compound & case & theory & remark & magnitude of the vacuum-level offset between the two faces [eV] \\
\hline
substrate-free film comprising 5 (111) cation planes of the cubic HfO₂ crystal (P-43m) & with 2 NH in place of 2 O per face in a 44 Å² surface unit cell & r2SCAN+rVV10 & not checked against measurements; the film left that phase as it relaxed, and what it became depends on the search; sensitive to the arrangement of H & 1.94 \\
unsupported (110) nanosheet comprising 8 cationic layers of orthorhombic Pca21-ZrO₂ & top and bottom surfaces each with 3 adsorbed NH₃ per 37 Å² cell, polar direction c & PBEsol on r2SCAN+rVV10 geometries & not checked against measurements; some molecules are loosely bound and turn easily; sensitive to the arrangement of H & 0.01 \\
a free-standing (100) film of 6 cation layers cut from antipolar orthorhombic (Pbca) Hf0.5Zr0.5O2 & indexed on a 10.0 × 5.2 × 5.1 Å cell, Hf and Zr in alternate planes, with 1 H2O taken up on each face per 27 Å² cell & LDA on r2SCAN+rVV10 geometries & not checked against measurements; sensitive to the arrangement of H & 0.00 \\
free-standing TiO₂(110) thin film (rutile, P42/mnm, 4 cation layers) & 2×1 surface unit cell, area 38 Å², H₂O adsorbed on both sides, 1 on each & PBEsol on r2SCAN+rVV10 geometries & not checked against measurements; sensitive to the arrangement of H & 0.01 \\